r²SCAN run on Mo1 Ru2 Zn1 (Fm-3m) finished: formation enthalpy = -0.1 eV per atom
r²SCAN run on rutile-type silica finished: average Bader charge of Si = 3.35 e, average Bader charge of O = -1.67 e
r²SCAN+rVV10 run on Cs2HgPtCl6 (I4/mmm) finished: basal-plane hole effective mass = 8.0 m_0, c-axis hole effective mass = 0.26 m_0
r²SCAN run on Ni1 Y1 (Cmcm) finished: imaginary part of the interband dielectric function at 0.5 eV = 36, imaginary part of the interband dielectric function at 0.75 eV = 29, imaginary part of the interband dielectric function at 1 eV = 37, imaginary part of the interband dielectric function at 1.25 eV = 32, imaginary part of the interband dielectric function at 1.5 eV = 28, imaginary part of the interband dielectric function at 2 eV = 19